{"compound": "Fe3Al", "space_group": "P4/mmm", "method": "r²SCAN", "B0 [GPa]": 151, "measured": "Fe3Al (Fm-3m): bulk modulus = 136 GPa (298 K, isothermal)"}
{"compound": "CoPdPt", "space_group": "Cmcm, No. 63", "method": "r²SCAN", "B0 [GPa]": 213}
{"compound": "Sc4P3Se", "space_group": "Cmmm", "method": "r²SCAN", "B0 [GPa]": 100}
{"compound": "Y2PtCu", "space_group": "Pmn2_1, No. 31", "method": "r²SCAN", "B0 [GPa]": 92}